{"formula": "Al₄NP₂Sb", "sg": "P3m1, No. 156", "xc": "r2SCAN meta-GGA", "lowest zone-center optical phonon frequency (negative if imaginary) [cm-1]": 54.39}
{"formula": "Ni₅Fe", "sg": "P2/m, No. 10", "xc": "HSE06 hybrid DFT", "net magnetic moment μ [μ_B/atom]": 1.21}